Al3Ru2Cd (space group P4/mmm, no. 123) was studied in PBEsol, where its density of states within about 0.2 eV of the Fermi level equals 0.266 states/eV per atom, its shear modulus (Hill average) equals 77.63 GPa, its Young's modulus (Hill average) equals 195.3 GPa, its elastic constant C11 equals 290.9 GPa, its elastic constant C12 equals 95.52 GPa and its elastic constant C13 equals 91.19 GPa. Within WC, CdO (space group Fm-3m) (+0.8% biaxial strain in the (001) plane) is found to have a density of states within about 0.2 eV of the Fermi level of 0.223 states/eV per atom and a mean Fermi velocity of 2.242 10⁵ m/s. CuNdP2 (space group I-4m2, no. 119) was studied in HSE06, where its density of states within about 0.2 eV of the Fermi level equals 0.175 states/eV per atom, its spin polarisation near the Fermi level equals 12.87 % and its largest spin moment on one atom equals 3.011 μB. Within HISS+SOC, AlAgPdHf (space group F-43m, no. 216) (under an applied pressure of 20 GPa) is found to have a density of states within about 0.2 eV of the Fermi level of 0.254 states/eV per atom and a mean Fermi velocity of 6.839 10⁵ m/s. Within GFN1-xTB (tight binding), ordered Si0.5Ge0.375Sn0.125 (space group Cm, no. 8) is found to have a density of states within about 0.2 eV of the Fermi level of 0.053 states/eV per atom. Al2LuSi2 (space group P-3m1, no. 164) (+1.6% (0001) biaxial strain) was studied in r2SCAN, where its density of states within about 0.2 eV of the Fermi level equals 0.265 states/eV per atom, its energy relative to the unstrained cell equals 4.991 meV/atom and its mean in-plane stress, positive in tension equals 2.516 GPa. rocksalt ScN was studied in PBEsol, where its density of states within about 0.2 eV of the Fermi level equals 0.031 states/eV per atom, its shear modulus (Hill average) equals 166.4 GPa, its Young's modulus (Hill average) equals 396.4 GPa, its elastic constant C11 equals 429.4 GPa, its elastic constant C12 equals 106.4 GPa and its elastic constant C44 equals 169.7 GPa. Within PBEsol, Hf2Nb2Al3 (space group P6/mmm) (on the lattice of Hf2Zr2Al3) is found to have a density of states within about 0.2 eV of the Fermi level of 0.839 states/eV per atom. Sc2S (space group P4/nmm, no. 129) was studied in r2SCAN, where its density of states within about 0.2 eV of the Fermi level equals 0.715 states/eV per atom, its Drude plasma energy (mean over directions) equals 2.647 eV, its Drude plasma energy (in the basal plane) equals 2.597 eV, its Drude plasma energy (along c) equals 2.745 eV, its resistivity times mean free path, ρλ (mean over directions) equals 23.62 10⁻¹⁶ Ω m² and its resistivity times mean free path, ρλ (in the basal plane) equals 25.04 10⁻¹⁶ Ω m². Within WC, ScHf4Ti (space group Amm2) (-2.4% biaxial strain in the (100) plane) is found to have a density of states within about 0.2 eV of the Fermi level of 0.763 states/eV per atom. Zn2Ni3Y (space group Cmmm, no. 65) was studied in PBEsol, where its density of states within about 0.2 eV of the Fermi level equals 0.657 states/eV per atom, its shear modulus (Hill average) equals 61.59 GPa, its Young's modulus (Hill average) equals 160.7 GPa, its Drude plasma energy (mean over directions) equals 4.389 eV, its resistivity times mean free path, ρλ (mean over directions) equals 10.69 10⁻¹⁶ Ω m² and its Poisson's ratio (Hill average) equals 0.304. Zn5Ni4Cu (space group P4/mmm, no. 123) was studied in PBEsol, where its density of states within about 0.2 eV of the Fermi level equals 0.335 states/eV per atom, its shear modulus (Hill average) equals 65.72 GPa, its Young's modulus (Hill average) equals 173.9 GPa, its elastic constant C11 equals 245.7 GPa, its elastic constant C12 equals 97.74 GPa and its elastic constant C13 equals 150.6 GPa.